LAK with a full core hole on r²SCAN geometries predicts that the O atom (of those within 4 Å) whose 1s level changes most at an O vacancy (charge 0) in amorphous In-Ga-Zn-O (In:Ga:Zn = 3:2:1) (remark: such values missed their lab check; a learned potential made the glass; some sites may ionize in a larger cell; some sites aren't minima in HSE06; some sites include a lasting rearrangement of the glass) has a standard deviation (1σ) of the O K-edge absorption centroid shift over 32 sites of 0.23 eV, a ⟨ΔE<sub>centroid</sub>⟩ (O K-edge XAS, same atom with defect minus without, mean over the 7 sites bonded to 2 In and 1 Ga) of 0.04 eV, a shift of the O K-edge absorption centroid relative to the same atom without the defect, mean over the 3 sites bonded to 3 In of -0.06 eV and a mean change in the first moment of the O K-edge absorption spectrum of each atom on introducing the defect, over the 7 O atoms bonded to 1 In, 1 Ga and 1 Zn of -0.01 eV.
DD-PBE0 on HSE06 geometries gives Sr on Hf's site next to W on Hf's site in monoclinic HfO2 (P21/c) (charge +1, spin 1/2, about C1 symmetry, nucleus: Sr with 7 O at 2.33 to 2.47 Å, part of the defect, 2.37 Å from the atom with the most spin) (remark: this charge is never the stable one; the isotropic part lacks core polarization) an isotropic hyperfine interaction constant A<sub>iso</sub> for ⁸⁷Sr of -16.2 MHz and a ⁸⁷Sr anisotropic hyperfine coupling b (A∥ = a + 2b) of -5.23 MHz.
HSE06 hybrid DFT predicts that a-In-Ga-Zn-O (In:Ga:Zn = 1:2:1) containing an O_i defect (at a site where it rests at charge 0 as a peroxide ion, with O bonded to Ga at 1.93 Å, Zn at 1.99 Å, and O bonded to Ga at 1.84 Å) (remark: a learned potential made the glass; not checked against measurements, and a related check on crystals missed; one site in one model) has a (2-/0) level relative to the valence band maximum of 1.70 eV.
harmonic transition-state theory on RPBE//rev-vdW-DF2 predicts that the reaction HfCp2* + H* → Hf(Cp)* + CpH* on Si-terminated HfSi(210) (axes b < c < a) (remark: the saddle is only one stage's, and another may be higher; a lower path, on which other bonds change too, may exist; DFT didn't follow the whole path) has a base-10 logarithm of the per-site forward rate constant in s⁻¹ at 200 °C and unit coverages of -0.4, a base-10 logarithm of the per-site forward rate constant in s⁻¹ at 300 °C and unit coverages of 2.1, a base-10 logarithm of the per-site forward rate constant in s⁻¹ at 400 °C and unit coverages of 3.9 and a base-10 logarithm of the per-site reverse rate constant in s⁻¹ at 300 °C and unit coverages of 6.0.
r²SCAN with half a core hole gives an O atom (neighbours Ga at 1.82 Å (which has 3 O), Ga at 1.84 Å (4 O); 2.78 Å from the defect) at an O vacancy (charge 0; the missing O was bonded to 1 In and 2 Ga; nearest metals Ga at 1.6 Å, Ga at 1.7 Å, In at 2.0 Å, Ga at 3.0 Å and Ga at 3.3 Å) in amorphous In-Ga-Zn-O (In:Ga:Zn = 1:4:1) (1 eV smearing, energy calibration from the experimental ZnO peak position) (remark: such values missed their lab check; a learned potential made the glass) a photon energy at which the O K-edge absorption cross section first reaches 0.25 Mb of 531.16 eV, a centroid energy of the O K-edge absorption spectrum between 528 and 548 eV of 538.63 eV, an O K-edge NEXAFS peak position (1st of 4) of 532.2 eV, an energy of the 2nd of 4 maxima in the oxygen K-edge X-ray absorption spectrum of 537.4 eV, a position of the 3rd of 4 oxygen K-edge X-ray absorption peaks of 541.1 eV and an energy position of peak 4 of 4 in the O K-edge X-ray absorption near-edge structure of 545.3 eV.
G0W0 from r²SCAN + r²SCAN relaxation energies predicts that the Au interstitial (Au<sub>i</sub>) in ceria (cerium(IV) oxide) (Fm-3m) (remark: a lower state may be missing; spin-orbit coupling matters here, and is left out; less sure for a partly filled d or f shell; r2SCAN misplaces the host's 4f levels; the host's gap may be too narrow; not converged with the cell's size; not checked against measurements) has a (+/3+) level relative to the valence band maximum of 1.48 eV.
HSE06 on r²SCAN geometries predicts that an O atom (bonded to 2 In and 1 Ga; to 3 In and 1 Ga without the defect; 3.56 Å from the defect) at an O vacancy holding two H (charge +2; as one H on metal and a hydroxyl; the missing O was bonded to 4 In; nearest metals In at 2.2 Å, In at 2.2 Å, In at 2.2 Å, In at 2.7 Å and In at 3.8 Å) in indium gallium oxide (amorphous, 3 In per 1 Ga) (remark: such values missed their lab check; a learned potential made the glass) has a ¹⁷O NMR quadrupolar coupling parameter C_Q of 3.17 MHz.
TASK on r²SCAN geometries predicts that InGaZnO4 (R3m) with Ge on 4% of the Ga sites (4.9×10²⁰ cm⁻³) (crystal with Ga and Zn in separate layers, periodic array of neutral dopants, at the undoped r2SCAN lattice, no spin-orbit coupling) (remark: not checked against measurements) has a height of the Fermi level above the conduction band bottom in the undoped crystal with the same free-electron density and a uniform neutralising background of 0.718 eV.
r²SCAN-D4/SMD//B3LYP-D4 gives neutral aqueous hydrolysis of Si(OSiH<sub>3</sub>)(OH)<sub>2</sub>–OSiH<sub>3</sub> (a cluster mimicking SiO<sub>2</sub>) at the Si–O bond (no extra explicit waters, [etchant] = 1 mol/L, by an associative mechanism) (remark: this method missed its lab check) a ΔG(separated reactants → reactant complex) at 25 °C of 5.1 kJ mol⁻¹, a ΔG‡(TS1) vs. separated reactants (Si–O formation, 25 °C) of 101.1 kJ mol⁻¹, a ΔG(INT) vs. separated reactants (adduct, 25 °C) of 91.5 kJ mol⁻¹, a ΔG‡ of the second TS (Si–O scission with H transfer, 25 °C) measured from the separated reactants of 133.3 kJ mol⁻¹ and a Gibbs free energy change from the separated reactants to the product complex at 25 °C of 30.2 kJ mol⁻¹.
r2SCAN meta-GGA predicts that Pt-site Os (OsPt) in platinum dialuminide (PtAl<sub>2</sub>) (Fm-3m) has a net Bader charge of osmium of -4.77 e, a magnetic moment on the Os atom of 0 μB, an Ω<sub>rel</sub> of -0.4 Å^3 and a closest Os-Al contact of 2.51 Å.
HSE06 ΔSCF on r²SCAN geometries gives an In atom (with a share of the trapped electrons; neighbours O at 2.18, 2.24 and 2.33 Å; nearest metal Zn at 3.04 Å; 1.95 Å from the defect) at an O vacancy holding one H (charge -1; as H on metal; the missing O was bonded to 3 In; nearest metals In at 1.9 Å, In at 2.2 Å, In at 2.2 Å, Zn at 3.5 Å and Zn at 3.5 Å) in amorphous In-Ga-Zn-O (In:Ga:Zn = 3:1:2) (remark: not checked against measurements; a learned potential made the glass; it may ionize in a larger cell; metals trap two of the electrons, and in HSE06 such forms are almost never as stable as charge +1; includes a lasting rearrangement of the glass; without the cell's charged background, about 0.2 eV higher per unit of positive charge) an In 3d XPS binding energy shift vs. the mean over In atoms in the defect-free film of -0.90 eV.
HISS gives a missing As atom near the Al<sub>2</sub>O<sub>3</sub>/GaAs(001) interface, As-terminated on the GaAs side (9.4 Å into the GaAs from interface 1, the upper As-terminated (001) face of GaAs against Al2O3, at a site bonded to 4 Ga) (remark: one site in one model; the same calculation in HSE06 missed its lab check) an energy of the +3/+1 transition level relative to the valence-band edge of GaAs of 0.13 eV and an energy of the +1/-1 transition level relative to the valence-band edge of GaAs of 0.96 eV.